DFT results

Compound & Space group & Method & Remark & Result \\
\hline
tetragonal Ni$_{3}$Ga$_{2}$Al & P4/mmm & r2SCAN & - & imaginary part of the interband dielectric function at 3 eV 9.0; imaginary part of the interband dielectric function at 5 eV 7.4 \\
monoclinic Zr$_{4}$GeTe$_{4}$ & C2/m & r²SCAN+rVV10 & - & Te 5s orbital occupancy per atom 1.7; tellurium 5s band centre (filled states only, Fermi level at zero) -11.96 eV; Te 5p orbital occupancy per atom 4.4; tellurium 5p band centre (filled states only, Fermi level at zero) -3.59 eV \\
monoclinic MgAu$_{3}$Zn & P2$_{1}$/m & r2SCAN & - & imaginary part of the interband dielectric function at 0.5 eV 89; imaginary part of the interband dielectric function at 0.75 eV 53; imaginary part of the interband dielectric function at 1 eV 38; imaginary part of the interband dielectric function at 1.25 eV 29; imaginary part of the interband dielectric function at 1.5 eV 21; imaginary part of the interband dielectric function at 2 eV 10 \\
monoclinic BaMn$_{2}$O$_{4}$ & P2$_{1}$/m & r²SCAN+U & - & elastic modulus c$_{46}$ -0.1 GPa \\
RbAsBrF3 & P-1 & r2SCAN & - & E$_{f}$ -2.22 eV per atom \\
YHgTc2O8 & P-3m1 & HSE06 & - & highest Tc on-site moment magnitude within atom-centered spheres 0.21 μ_B \\
trigonal Zr$_{3}$VIn$_{2}$C$_{2}$ & P3m1 & r2SCAN & metallic, and in good metals electrons carry most of the heat & electronic thermal conductivity from the Wiedemann–Franz law at room temperature 25 W m⁻¹ K⁻¹; ratio of bulk modulus to shear modulus 1.39; longitudinal sound velocity 5.87 km/s; shear sound velocity 3.55 km/s; average sound velocity 3.93 km/s; θ$_{Debye}$ 452 K; κ$_{min}$ 1.1 W m⁻¹ K⁻¹ \\
Hf2CoCu & Fm-3m & r2SCAN & - & imaginary part of the interband dielectric function at 0.5 eV 29; imaginary part of the interband dielectric function at 0.75 eV 41; imaginary part of the interband dielectric function at 1 eV 32; imaginary part of the interband dielectric function at 1.25 eV 24; imaginary part of the interband dielectric function at 1.5 eV 16; imaginary part of the interband dielectric function at 2 eV 18 \\
Sr2Cu5Al5 & Amm2 & r2SCAN & - & maximum ρλ over the transport axes 25.8 ×10⁻¹⁶ Ω m² \\
KMg2AlF8 & C2/m & r2SCAN & - & E$_{f}$ -3.65 eV per atom \\
La4NTeSe2 & Cmcm & r²SCAN+rVV10 & - & NN La–N separation 2.31 Å; NN La–Se separation 3.01 Å; NN La–Te separation 3.35 Å \\
cubic V$_{6}$AlSb & Pm$\bar{3}$ & r²SCAN + spin-orbit coupling & - & magnetization due to electron spin 0.18 T \\
monoclinic Pb$_{2}$CdSnCl$_{8}$ & P2/m & r²SCAN+rVV10 & - & NN Cd–Cl separation 2.63 Å; NN Sn–Cl separation 2.80 Å; NN Pb–Cl separation 2.87 Å \\
triclinic Ag$_{4}$Br$_{2}$Cl$_{5}$ & P$\bar{1}$ & r²SCAN+rVV10 & - & Fermi-level DOS projected onto Ag 4d orbitals (per eV per Ag atom) 0.42; Fermi-level DOS projected onto Br 4p orbitals (per eV per Br atom) 0.70; Fermi-level DOS projected onto Cl 3p orbitals (per eV per Cl atom) 0.35 \\
monoclinic Na$_{2}$UTiTe$_{4}$ & P2/m & r²SCAN+rVV10 & - & net spin moment 0.50 μB/atom \\
monoclinic K$_{3}$RhF$_{6}$ & C2/m & r²SCAN shifted to the HSE06 gap & - & energy at which direct absorption first reaches 1 per micrometre 4.78 eV; calculated absorption onset energy minus bandgap 0.07 eV; energy at which direct absorption first reaches 10 per micrometre 8.10 eV; coefficient of direct absorption for 589 nm light 0.00 per μm; theoretical maximum power conversion efficiency of a 0.5 μm thick solar cell from direct absorption 0.0 % \\
La4SnSb2Te & I-4m2 & r²SCAN+rVV10 & - & main component V$_{zz}$ of the EFG tensor at Sn -3.05 ×10²¹ V/m²; EFG asymmetry parameter η at the Sn site 0.00; main component V$_{zz}$ of the EFG tensor at Te -0.70 ×10²¹ V/m²; EFG asymmetry parameter η at the Te site 0.00 \\
NaPaOSe2 & Cmcm & r2SCAN & - & main component V$_{zz}$ of the EFG tensor at O 1.16 ×10²¹ V/m²; EFG asymmetry parameter η at the O site 0.31; O NQCC (absolute value) 0.719 MHz; position of the highest-frequency peak in the oxygen NQR spectrum 0.212 MHz; main component V$_{zz}$ of the EFG tensor at Se 3.80 ×10²¹ V/m²; EFG asymmetry parameter η at the Se site 0.09 \\
orthorhombic ZrWMn & Imma & r2SCAN & - & W–W nearest-neighbor distance 2.59 Å; NN W–Mn separation 2.62 Å; NN Zr–Mn separation 3.06 Å \\
Sc3TaO7 & C2221 & r²SCAN shifted to the HSE06 gap & - & energy at which direct absorption first reaches 1 per micrometre 5.27 eV; calculated absorption onset energy minus bandgap 0.18 eV; energy at which direct absorption first reaches 10 per micrometre 5.65 eV; coefficient of direct absorption for 589 nm light 0.00 per μm; theoretical maximum power conversion efficiency of a 0.5 μm thick solar cell from direct absorption 0.0 % \\
trigonal NaMgNiAtO$_{6}$ & P312 & r²SCAN+U shifted to the HSE06 gap & - & long-wavelength limit of the optical refractive index n$_{∞}$ 1.89; high-frequency dielectric constant 3.58; index of refraction n for 589 nm light 1.98; long-wavelength birefringence 0.210; birefringence at 589 nm 0.266; energy at which direct absorption first reaches 1 per micrometre 2.76 eV \\
Ag6VF12 & R-3 & r2SCAN & - & average Bader volume per Ag atom 18.8 Å^3; average Bader volume per V atom 6.2 Å^3; average Bader volume per F atom 13.7 Å^3 \\
tetragonal Sr$_{2}$LaFe$_{2}$O$_{7}$ & I4/mmm & HSE06 & - & calculated electronic band gap 0.00 eV \\
monoclinic SrMo$_{2}$O$_{4}$(AsO$_{4}$)$_{2}$ & P2$_{1}$/c & r2SCAN & - & main component V$_{zz}$ of the EFG tensor at Sr -5.63 ×10²¹ V/m²; EFG asymmetry parameter η at the Sr site 0.90; Sr NQCC (absolute value) 41.5 MHz; position of the highest-frequency peak in the strontium NQR spectrum 6.45 MHz; main component V$_{zz}$ of the EFG tensor at Mo -8.25 ×10²¹ V/m²; EFG asymmetry parameter η at the Mo site 0.83 \\